compound & functional & remark & total-energy difference E − E_C2/c [meV atom⁻¹] \\
\hline
beta-quartz SiO$_2$ & PBEsol+D3(BJ) & doubtful: it includes the strain energy of another functional's geometry & 29.08 \\